{"compound": "Ti3Co2Al2", "space_group": "C2/m", "method": "DFT (PBE)", "remark": "doubtful: it includes the strain energy of another functional's geometry", "energy of formation [eV/atom]": -0.34}
{"compound": "ordered CaZr0.5Ti0.5O3", "space_group": "Pmm2", "method": "MACE-MPA-0+D3(BJ) (machine-learned potential)", "energy of formation [eV/atom]": -3.33}
{"compound": "Nb2GeAs", "space_group": "P6_3/mmc", "method": "DFT-LDA", "remark": "doubtful: it includes the strain energy of another functional's geometry", "energy of formation [eV/atom]": -0.41}
{"compound": "VZr3S2Se6", "space_group": "Pm", "method": "PBE+D3(BJ)", "energy of formation [eV/atom]": -1.20}
{"compound": "ordered Ti0.5Zr0.5Se2", "space_group": "P-6m2", "method": "PBE+D3(BJ)", "energy of formation [eV/atom]": -1.07}
{"compound": "CuGaOS", "space_group": "P3m1", "method": "DFT (PBE)", "energy of formation [eV/atom]": -0.69}
{"compound": "Sc2GeSiO7", "space_group": "C2/m", "system": "C2/m ordering, 0% unlike pairs", "method": "SevenNet-0+D3(BJ) (machine-learned potential)", "energy of formation [eV/atom]": -2.95}
{"compound": "PdPtGe", "space_group": "Pm", "method": "DFT (PBE)", "energy of formation [eV/atom]": -0.44}
{"compound": "ordered Ta0.75Nb0.25C", "space_group": "Cmmm", "method": "WC", "remark": "doubtful: it includes the strain energy of another functional's geometry", "energy of formation [eV/atom]": -0.67}
{"compound": "ordered Na0.5Li0.5SbF6", "space_group": "R-3m", "method": "DFT (PBE)", "remark": "doubtful: it includes the strain energy of another functional's geometry", "energy of formation [eV/atom]": -2.52}
{"compound": "Cr2Si", "space_group": "P-3m1", "method": "DFT (r2SCAN)", "remark": "doubtful: it includes the strain energy of another functional's geometry", "energy of formation [eV/atom]": -0.10}
{"compound": "ScCu2InO4", "space_group": "P2/m", "method": "WC", "remark": "doubtful: it includes the strain energy of another functional's geometry", "energy of formation [eV/atom]": -1.75}
{"compound": "Zn5Se2Te3", "space_group": "I-4m2", "method": "RPBE", "energy of formation [eV/atom]": -0.51}
{"compound": "NbMoN2", "space_group": "P-3m1", "method": "DFT (PBE)", "energy of formation [eV/atom]": -0.74}
{"compound": "cubic perovskite CsCaF3", "space_group": "Pm-3m", "method": "PET-MAD-S 1.6 (machine-learned potential)", "energy of formation [eV/atom]": -3.77}
{"compound": "HfTi2Nb2N5", "space_group": "R3m", "method": "DFT-LDA", "remark": "doubtful: it includes the strain energy of another functional's geometry", "energy of formation [eV/atom]": -1.86}